Simulation summary

Formula, Theory, Smallest bond length between Ru of the adsorbate and Al of the surface [Å], Shortest bond between an Ru atom of the adsorbate and an Ru atom of the surface [Å], Smallest bond length between C of the adsorbate and Ru of the surface [Å], Smallest bond length between C of the adsorbate and Al of the surface [Å], Smallest bond length between O of the adsorbate and Ru of the surface [Å], Smallest bond length between Cl of the adsorbate and Ru of the surface [Å]
Ru(CH3)Cl(CO)3 adsorbed on Al/Ru-terminated RuAl(110), rev-vdW-DF2, 2.59, 2.69, 1.99, 2.32, 2.24, 2.50